Computed values

We ran rev-vdW-DF2 on MeCpH adsorbed on Rh(100) (MeCpH: 1-methylcyclopentadiene) and found that its shortest bond from adsorbate C to surface Rh is 2.12 Å, its shortest bond from adsorbate H to surface Rh is 1.88 Å, its longest C-C bond length within the adsorbate is 1.53 Å and its C-H bond length within the adsorbate is 1.16 Å.